Calculated properties

Within HISS, the (100) surface plane of anti-Ruddlesden-Popper Na4OI2 (4.6 Å thick film) is found to have a conduction band minimum below the vacuum level of 1.8 eV.
The (001) surface plane of cubic PdBaGe (P213) (10.1 Å thick film) was studied in WC, where its calculated energy band gap equals 0.0 eV.
The (11-20) surface plane of rhombohedral CuRh3 (R-3m) (8.0 Å thick film) was studied in HSE06 hybrid DFT, where its N(E) within ~0.2 eV of EF equals 0.684 states/eV per atom.
A neutral Ga vacancy (9-fold site) in YPd6Ga4 (P-6m2) (33-atom cell) was studied in HSE06 hybrid DFT, where its N(E) within ~0.4 eV of EF equals 0.328 states/eV per atom.
trigonal SnGa2Mn2 (P-3m1) was studied in SOGGA (remark: doubtful: it includes the strain energy of another functional's geometry), where its formation energy equals 0.0 eV/atom.
A Mn substitutional on Au in hexagonal Au2Nb (P6/mmm) (1/18 substitution) was studied in GGA-PBEsol (remark: doubtful), where its substitutional energy equals 0.7 eV.
The (110) surface plane of tetragonal CuRu2NbTa2 (P4mm) (8.5 Å thick film) was studied in BEEF-vdW, where its calculated energy band gap equals 0.0 eV.
A Co substitutional on Ni (14-fold site) in hexagonal Ni2Ge (P63/mmc) (1/24 substitution) was studied in GGA-PBEsol, where its N(E) within ~0.4 eV of EF equals 0.586 states/eV per atom.
Within r2SCAN meta-GGA, cubic Pd2P (Fm-3m) is found to have a volume per atom of 15 Å³/atom.
Mn substituting for Co in Co2AuS4 (I41/amd) (1 in 8) was studied in r2SCAN meta-GGA, where its N(E) within ~0.4 eV of EF equals 0.354 states/eV per atom, its spin polarization near EF equals 3.62 %, its total spin magnetic moment of the cell equals 2.62 μB and its maximum spin magnetic moment on a single atom equals 2.975 μB.
An Al substitutional on Sn (next to 6 In and 6 Sn) in orthorhombic Sn5In7 (Pmm2) (10% Al substitution) was studied in r²SCAN+SOC (remark: doubtful), where its N(E) within ~0.4 eV of EF equals 0.409 states/eV per atom.
rhombohedral Ni3Co3W2 (R32) was studied in SevenNet-0 (machine-learned potential), where its volume per atom equals 12 Å³/atom.
A neutral In-on-As antisite (site 2 of 4) in trigonal AlIn2PAs2 (P3m1) (48-atom supercell, elemental reference states) was studied in r2SCAN meta-GGA (remark: doubtful), where its energy of formation equals 2.9 eV.
hexagonal Zr2Hf (P6/mmm) was studied in PET-OMAD-S (machine-learned potential), where its volume per atom equals 22 Å³/atom.
Within TPSS, the (11-20) surface plane of rhombohedral HgCdO2 (R-3m) (5.2 Å thick film) is found to have a conduction band minimum below the vacuum level of 4.1 eV.
Within r2SCAN meta-GGA, the (11-20) surface plane of hexagonal Cu3Ni (P-6m2) (6.2 Å thick film) is found to have a N(E) within ~0.2 eV of EF of 0.525 states/eV per atom, a spin polarization near EF of -35.88 % and a maximum spin magnetic moment on a single atom of 0.755 μB.